DFT results

HSE06 run on Ag1 I1 In2 Te3 (0 1 0) surface (No. 8), 4.4 Å thick film finished: calculated band gap = 1.99 eV
HSE12s run on ordered Pt3Si0.25Ge0.75 (No. 111) finished: volume = 14.9 Å3/atom
r2SCAN run on C1 Hf1 N1 Zr1 (No. 156), neutral V_N (next to 6 Zr), 32-atom supercell finished: mean density of states in a window of roughly ±0.4 eV centred on E_F = 0.259 states/eV per atom
vdW-DF2 run on hexagonal yttrium disilicide, Ru_Si, sublattice concentration 1/16 (remark: doubtful: it includes the strain energy of another functional's geometry) finished: ΔE_sub = -2.45 eV
PBEsol run on Al3 C1 Ni9 (No. 123) finished: mean density of states in a window of roughly ±0.4 eV centred on E_F = 0.608 states/eV per atom
PBEsol run on Pb6 S2 Se3 Te1 (No. 164), neutral Te_S, 48-atom cell, chemical potentials of the pure elements finished: E_f = 0.59 eV
PET-OMAD-S (machine-learned potential) run on Ir1 Y1 Zn1 (1 0 0) surface (No. 63), 6.2 Å thick film finished: surface energy σ = 1.53 J/m²
BEEF-vdW run on Al2 La1 Ni1 Rh1 (1 0 0) surface (No. 129), 4.3 Å thick film finished: mean density of states in a window of roughly ±0.2 eV centred on E_F = 0.586 states/eV per atom
vdW-DF3-opt1 run on Hf1 Nb2 Te6 (No. 12), two-dimensional crystal, 1L finished: mean density of states in a window of roughly ±0.2 eV centred on E_F = 0.728 states/eV per atom
r2SCAN+D3(BJ) run on N1 Sc2 (No. 186) finished: volume = 15.8 Å3/atom
r2SCAN run on In4 Sb4 Se1 Zn1 (No. 8) finished: calculated band gap = 0.00 eV
LDA run on TaPtSe5 (Cmcm), sheet, 2 layers finished: E_vac − E_F = 5.59 eV
r2SCAN run on Ni1 Pd3 Si4 (No. 107) finished: mean density of states in a window of roughly ±0.4 eV centred on E_F = 0.264 states/eV per atom, formation energy referenced to the Pmmn phases of NiSi and PdSi = 34.41 meV per atom
PBEsol+DMFT run on Co1 N2 Sr1 (No. 64) finished: largest long-lived d-shell local moment in the paramagnetic state = 0.227 μB, highest instantaneous on-site magnetic moment of the d electrons = 1.605 μB, quasiparticle mass renormalization = 1.250
optB88-vdW run on AuAl (P63/mcm) (remark: doubtful: it includes the strain energy of another functional's geometry) finished: formation energy = -0.36 eV atom⁻¹; vs observed: AuAl (phase not stated): formation enthalpy -18.5 kcal/mol (298 K)
PET-OMat-S (machine-learned potential) run on Au1 Mg1 Sr1 (0 1 0) surface (No. 62), 4.5 Å thick film finished: surface energy σ = 0.48 J/m²
HSE12s run on La1 Sc1 Zn2 (No. 123) finished: calculated band gap = 0.00 eV
PBEsol run on Hf2CrB6 (P-31m), Ta substituting for Hf, 1 in 6 finished: mean density of states in a window of roughly ±0.4 eV centred on E_F = 0.272 states/eV per atom, spin polarization near the Fermi level = 24.13 %, net spin magnetic moment per cell = 5.792 μB, maximum local spin moment = 1.825 μB
r2SCAN run on Cu3 Mg1 Ni2 (No. 166) finished: mean density of states in a window of roughly ±0.4 eV centred on E_F = 0.618 states/eV per atom
HSE06 run on Nb4InGaB2 (P-6m2) finished: mean density of states in a window of roughly ±0.4 eV centred on E_F = 0.252 states/eV per atom
PBEsol run on Al6 Cu1 Ni1 Pt2 (No. 156) (remark: without LO-TO splitting) finished: highest phonon wavenumber at q = 0 (without LO–TO splitting) = 378 cm-1
PBEsol run on Al1 As2 Ga3 N2 (No. 6), neutral Al_As (next to 1 Al and 3 Ga), 32-atom supercell finished: mean density of states in a window of roughly ±0.4 eV centred on E_F = 0.139 states/eV per atom
PET-OMat-S (machine-learned potential) run on Al3 Ge2 Mg3 Pd1 (No. 189) finished: formation energy = -0.35 eV atom⁻¹
PET-OMat-S (machine-learned potential) run on Al4 Ni2 Rh1 (No. 139) finished: volume = 14.0 Å3/atom
HSE06 run on Ba3 Bi1 O9 Ru2 (No. 164), neutral V_Ru, 30-atom supercell finished: mean density of states in a window of roughly ±0.4 eV centred on E_F = 0.375 states/eV per atom
r2SCAN+rVV10 run on Ba1 Co1 O8 V2 (10-10) surface (No. 147), 13.4 Å thick film finished: conduction band minimum below the vacuum level = 6.68 eV
optB86b-vdW run on Rh1 Sc2 Zn1 (1 1 0) surface (No. 225), 4.6 Å thick film finished: mean density of states in a window of roughly ±0.2 eV centred on E_F = 1.118 states/eV per atom
r2SCAN run on W5MoAl2 (P-4m2) finished: B_0 = 262 GPa
r2SCAN run on Fe5 Pt2 Rh1 (No. 139), Mn_Rh, sublattice concentration 1/4 finished: mean density of states in a window of roughly ±0.4 eV centred on E_F = 0.781 states/eV per atom, spin polarization near the Fermi level = -56.38 %, net spin magnetic moment per cell = 68.09 μB, maximum local spin moment = 3.684 μB
r2SCAN run on Bi2 S4 Sb4 Te5, Ge_Bi (next to 2 S and 4 Te) in a sheet, sublattice concentration 1/4 (remark: doubtful) finished: ionization potential (IP) = 5.20 eV
HSE06 run on Cr1 Hf1 N3 Nb1 (No. 12) (remark: not the ground state; doubtful) finished: volume = 10.6 Å3/atom
r2SCAN+SOC run on ordered Ga0.4Al0.6 (10-11) surface (No. 166), 5.0 Å thick film (remark: doubtful: it includes the strain energy of another functional's geometry) finished: surface energy σ = 0.64 J/m²